1. In$_2$Ga$_3$AlAs$_3$P$_3$ (space group Cm): rSCAN (remark: doubtful: it includes the strain energy of another functional's geometry) In$_2$Ga$_3$AlP$_6$–In$_2$Ga$_3$AlAs$_6$ mixing energy (Cm endmembers as reference) 6.876 meV/atom